Calculated properties

the reaction Ti(NH)F* → TiNF* + H* on N/Ti-terminated TiN(100) / optB88-vdW//rev-vdW-DF2 (remark: this method puts whole depositions too far uphill) / surface reaction energy ΔE, each adsorbate in its own cell 0.94 eV
the gas-phase dissociative electron attachment e⁻ + SeCl4 → SeCl3⁻ + Cl / r²SCAN-D4//ωB97X-D3(BJ) (remark: not checked against measurements) / reaction threshold energy from thermochemistry at 0 K -1.87 eV
gas-phase negative ion formation via e⁻ + SnO₂ → SnO + O⁻ / B2GP-PLYP-D3(BJ)//ωB97X-D3(BJ) (remark: not checked against measurements) / reaction threshold energy from thermochemistry at 0 K 0.96 eV
Hf₀.₅Zr₀.₅O₂:Eu (Pca2₁, 18.8% cation-site substitution, 4.69% of O sites vacant for charge balance), no applied stress, random alloy modelled by one Hf₁₃Zr₁₃Eu₆O₆₁ SQS, single-domain, axis convention: 1 the longest axis, 3 parallel to P on the fluorite-referenced branch / r²SCAN+rVV10 (remark: the polar phase is strongly distorted; a more distorted form of the stress-free polar phase is lower) / frozen-ion piezoelectric stress coefficient e33 0.40 C/m2 / internal-strain contribution to the piezoelectric constant e33 -0.92 C/m2 / clamped-ion elastic modulus C33 413 GPa
monoclinic InGaZnO₄ (P2/m, #10), pair made of a Si substitutional on Ga and a missing O atom, ordered cation arrangement, most stable geometry at each charge q / HSE06 hybrid DFT (remark: not checked against measurements) / lowest of the three principal elastic dipole components, charge +1, Fermi level pinned to the VBM (positive = lattice dilation) -15.6 eV / intermediate principal value of the elastic dipole tensor (positive = expansive) for charge state +1, Fermi level at the VBM -12.3 eV / highest principal component of the elastic dipole tensor, P_max (charge state +1, Fermi level at the valence band maximum, positive for expansion of the host) -2.2 eV
t-ZrO₂ (space group P42/nmc) with 12.5% Si placed in adjacent cation planes in turn, the planes perpendicular to b of the polar phase, Zr₂₈Si₄O₆₄ supercell, cell shape and volume relaxed to zero stress / DFT-LDA (remark: not checked against measurements) / average ion-clamped dielectric constant ε_∞ 5.35
W(CH₃)₃(CH)* → W(CH₃)₂(CH)* + CH₃* on W(110) / rev-vdW-DF2 (remark: this method missed its lab check) / intrinsic activation energy of the surface step, from the adsorbed reactant 0.18 eV
zinc-blende GaAs (F-43m, #216), Cu substitutional on Ga / DD-RSH-CAM / nearest-neighbour Cu–As distance, charge state 0 2.35 Å / displacement of Cu from the lattice site in charge state 0 0.03 Å / nearest-neighbour Cu–As distance, charge state -1 2.37 Å / displacement of Cu from the lattice site in charge state -1 0.02 Å / nearest-neighbour Cu–As distance, charge state -2 2.36 Å / displacement of Cu from the lattice site in charge state -2 0.03 Å
wurtzite-type Al₀.₈₃Sc₀.₁₇N with indium substituted on 16.7% of the cation sites, cell relaxed to zero stress, single Al₃₂Sc₈In₈N₄₈ SQS, all units switched together via the layered hexagonal phase / r²SCAN+rVV10 (remark: not checked against measurements) / activation barrier for ferroelectric switching 217.0 meV per formula unit / reaction energy of polarization switching, E_final − E_initial, without dopant rearrangement -0.1 meV per formula unit / P_s along c (ΔP/2) 120.8 μC/cm2
θ-Al2O3 (C2/m), N on O's site next to a vacancy of O, in its lowest form at each charge / DD-r²SCAN (remark: not checked against measurements) / Ω_rel for q = -1 with E_F at the valence-band maximum 1.6 Å³ / trace of the relaxation volume tensor for q = -1, E_F at the CBM -5.6 Å³ / dE_f/dε_∥ ((001) biaxial strain, tension positive, charge state -1, E_F = E_VBM) -16 meV/% / dE^f/dε under [100] uniaxial tension, charge state -1, E_F = E_V -47 meV/%
gas-phase dissociative electron attachment e⁻ + SeH(OMe) → Se(OMe) + H⁻ / PBE0-D3(BJ)//ωB97X-D3(BJ) (remark: not checked against measurements) / reaction threshold energy from thermochemistry at 0 K 2.29 eV
elementary step AlH(CH₃)₂* + TiBr₄* → AlH(CH₃)₂Br* + TiBr₃* on the Al-terminated (110) surface of γ-TiAl / rev-vdW-DF2 (remark: this method missed its lab check; the barrier may be too low, as DFT didn't follow the whole path) / activation barrier from reactants adsorbed at infinite separation 1.38 eV
adsorbate-free Cu(100) surface, ordered monolayer of the thiol C11H24OS (R-SH → RS* + ½ H2, R = 11-hydroxyundecyl), 5.26 molecules/nm², 2 per cell / r²SCAN+rVV10 on rev-vdW-DF2 geometries (remark: not checked against measurements) / WF of the uncoated surface 4.66 eV
gas-phase C₂F₅CH₂OH fragmenting into CF₃CF₂CHOH and atomic hydrogen, parent molecule: 2,2,3,3,3-pentafluoro-1-propanol / B2GP-PLYP-D3(BJ)//ωB97X-D3(BJ) (remark: not checked against measurements) / ΔE_diss(0 K) 3.94 eV
pristine anatase TiO₂(101), C atom (in C5HF6O2; bonded to H and 2 C) of reacted hexafluoroacetylacetone (enol) (split into C5HF6O2 (on Ti) and H (on O)), surface coverage 0.86 nm⁻² / r²SCAN ΔSCF on r²SCAN+rVV10 geometries (remark: its lab check passed, but had no case like this; other products may be lower) / C 1s core ionization energy (relative to the vacuum level of the surface with no adsorbate, calibrated using one experimental peak) 290.26 eV
SnCl4 adsorbed on bare Si(100), with buckled dimers (p(2×2)), coverage 0.85 per nm², reacted: split into SnCl2 (on Si) and 2 × Cl (on Si), 2 Sn-Cl bonds opened / r²SCAN+rVV10 (remark: this method missed its lab check; other products may be lower) / reactive adsorption energy relative to the gas-phase molecule (negative = exothermic) -5.21 eV
the reaction Al(CH3CH(CH2)CH3)2* → Al(CH3CH(CH2)CH3)* + CH3CH(CH2)CH3* on Al-terminated Al3Ti(110) / optB88-vdW//rev-vdW-DF2 (remark: this method puts whole depositions too far uphill) / surface reaction energy ΔE, each adsorbate in its own cell 0.02 eV
NH₂ on fluorinated r-SnO₂(110) with terminal and bridging F densities of 4.7 and 4.7 nm⁻², 0.78 intact molecules per nm² / ωB97M-V//r²SCAN+rVV10 (remark: not checked against measurements; depends on the slab's thickness) / adsorption energy, defined as E(adsorbate/surface) − E(surface) − E(free adsorbate) -0.87 eV
ferroelectric orthorhombic HfO₂, Al substitutional on Hf, charge +1, spin 1, about C1 symmetry, nucleus: O with 1 Al at 1.95 Å and 2 Hf at 2.05 to 2.20 Å, 2.42 Å from the atom with the most spin / r²SCAN on HSE06 geometries (remark: a lower, rearranged state exists; the electron may be partly the host's own; in a test radical the isotropic part was over 25% off the all-electron value) / ¹⁷O hyperfine coupling (A_xx + A_yy + A_zz)/3 -19.0 MHz / electron–nuclear dipolar coupling constant T for ¹⁷O (A∥ = A_iso + 2T) -11.6 MHz
oxygen vacancy with incorporated sulfur near the interface between amorphous Al₂O₃ and the amorphous In₃GaZn₂O₈ beneath it, 0.4 Å into the a-Al₂O₃ from interface 1 / HSE06 hybrid DFT (remark: one site in one model; the passivant doesn't stay bonded at the defect; its depth differs with its charge; this method missed its lab check) / E_t − E_v (+4/+2), a-In₃GaZn₂O₈ 1.49 eV
carbon-depositing step CHC* → CH* + C* on the (111) face of iridium / harmonic transition-state theory on optB88-vdW//rev-vdW-DF2 (remark: the same calculation in rev-vdW-DF2 missed its lab check on barriers) / log10(k_1/s⁻¹), forward step, T = 200 °C 5.0 / log10(k_1/s⁻¹), forward step, T = 300 °C 6.3 / log10(k_1/s⁻¹), forward step, T = 400 °C 7.2 / 300 °C reverse rate constant per site at unit coverages, log10(k/s⁻¹) 0.6
non-crystalline SiO₂ carrying 4.1 OH per nm² of surface, B atom (bonded to 3 H, and to O of the surface) of intact adsorbed BH3, surface coverage 0.69 nm⁻² / r²SCAN ΔSCF on r²SCAN+rVV10 geometries (remark: not checked against measurements; one small patch, and a learned potential made the glass; the surface is metastable, as it has a lower form; at best metastable, as a reacted form is lower) / B 1s core-level shift with respect to B bound to 3 H atoms in gaseous BH₃ -3.23 eV / initial-state contribution to the B 1s core-level shift relative to B bonded to 3 H in gas-phase BH₃ -1.26 eV / final-state effect on the B 1s core-electron binding energy shift from B bonded to 3 H in gaseous BH₃ -1.97 eV
perovskite SrTiO3 with 1 Sr vacancy and 1 O vacancy in 8 formula units, lowest arrangement found, stress-free, space group Cm, pseudocubic axes a ≤ b ≤ c / PBEsol on r²SCAN+rVV10 geometries (remark: not checked against measurements) / avg. O Born effective charge (BEC, aa component) -3.12 e / average Z*_bb(O) -3.12 e / mean cc component of the Born effective charge tensor of O -3.01 e
Pca21-phase HfO₂ with Ta on 12.5% and vacancies on 3.12% of the cation sites, the vacancies compensating the dopant charge, zero stress, single Hf₂₇Ta₄O₆₄ SQS, homogeneous polarization switching via the tetragonal phase / r2SCAN meta-GGA (remark: not checked against measurements; the tetragonal structure is distorted) / activation barrier for ferroelectric switching 70.2 meV per formula unit / reaction energy of polarization switching, E_final − E_initial, without dopant rearrangement 3.2 meV per formula unit / P_s along c (ΔP/2) 53.3 μC/cm2